Simulation summary

Crystal	Symmetry	Method	Result
AuBiS$_2$	#1	r2SCAN+rVV10	nearest neighbours (Au–S) 2.28 Å; nearest neighbours (Bi–S) 2.60 Å
BaSrPd2Ga2	P-3m1	r2SCAN meta-GGA	nearest neighbours (Pd–Ga) 2.53 Å; nearest neighbours (Sr–Pd) 3.36 Å; nearest neighbours (Ba–Ga) 3.52 Å
H$_6$KN$_2$S	#15	r2SCAN+rVV10	nearest neighbours (N–H) 1.02 Å; nearest neighbours (H–S) 2.49 Å; nearest neighbours (K–N) 2.92 Å
Au$_8$Ga$_3$Sr$_3$	#12	r2SCAN meta-GGA	nearest neighbours (Au–Ga) 2.55 Å; nearest neighbours (Sr–Au) 3.08 Å
PdPt$_4$Zn	#2	r2SCAN meta-GGA	nearest neighbours (Pt–Zn) 2.67 Å; nearest neighbours (Pt–Pt) 2.71 Å; nearest neighbours (Pd–Pd) 2.76 Å
InNbTi	#194	r2SCAN meta-GGA	nearest neighbours (Ti–In) 2.76 Å; nearest neighbours (Nb–Nb) 2.81 Å
AlH$_8$N$_4$Rb	#85	r2SCAN+rVV10	nearest neighbours (N–H) 1.01 Å; nearest neighbours (Al–N) 1.85 Å; nearest neighbours (Rb–N) 3.14 Å
CeLaN$_4$Th$_2$	#10	r2SCAN meta-GGA	nearest neighbours (Th–N) 2.52 Å; nearest neighbours (Ce–N) 2.65 Å; nearest neighbours (La–N) 2.68 Å
Sc4RuAg3	P4/mmm	r2SCAN meta-GGA	nearest neighbours (Sc–Ru) 2.78 Å; nearest neighbours (Sc–Ag) 2.94 Å
Ca$_8$Mg$_2$Zn	#12	r2SCAN meta-GGA	nearest neighbours (Ca–Zn) 3.02 Å; nearest neighbours (Ca–Mg) 3.34 Å
AlFeOsTa	#216	r2SCAN meta-GGA	nearest neighbours (Fe–Al) 2.62 Å; nearest neighbours (Ta–Fe) 2.62 Å; nearest neighbours (Ta–Os) 2.62 Å
LiRbSe$_3$U	#11	r2SCAN+rVV10	nearest neighbours (Li–Se) 2.53 Å; nearest neighbours (U–Se) 2.75 Å; nearest neighbours (Rb–Se) 3.50 Å
AgS$_2$Sc$_4$	#63	r2SCAN meta-GGA	nearest neighbours (Sc–S) 2.54 Å; nearest neighbours (Sc–Ag) 2.81 Å
BiCl$_6$MnRb	#163	r2SCAN+U+rVV10	nearest neighbours (Mn–Cl) 2.55 Å; nearest neighbours (Bi–Cl) 2.72 Å; nearest neighbours (Rb–Cl) 3.23 Å
Br$_6$CeHg$_2$In$_3$	#12	r2SCAN+U	nearest neighbours (Hg–In) 2.83 Å; nearest neighbours (Ce–Br) 2.92 Å
Nb6AuIn	Pm-3	r2SCAN meta-GGA	nearest neighbours (Nb–Nb) 2.56 Å; nearest neighbours (Nb–Au) 2.92 Å; nearest neighbours (Nb–In) 2.95 Å